First-principles data

Calculations on one impact of a neutral 25 eV F atom on F-passivated 2×1 Si(100) surface with each dimer atom capped by a single F (incident along the normal, aimed at a point 0.1 Å from the highest Si atom, on a line that passes 0.59 Å from F 1.5 Å above the top and 0.10 Å from Si at the top, slab at 0 K) with r²SCAN (remark: not checked against measurements; one trajectory, not a mean) yield a post-impact energy change, relaxed slab holding the F plus departed species at rest, referenced to the pristine slab plus free projectile of -3.81 eV.